Calculated properties

Task: estimate the PBE0 result for CdZnSi2As4 [I-4] (-1% biaxial strain in the (100) plane).
Answer: lowest ω_opt(Γ) (< 0 if imaginary) 63.26 cm^-1

Q: What does r²SCAN give for AuSn2Sb [R-3m]?
A: The lowest ω_opt(Γ) (< 0 if imaginary) is 74.35 cm^-1.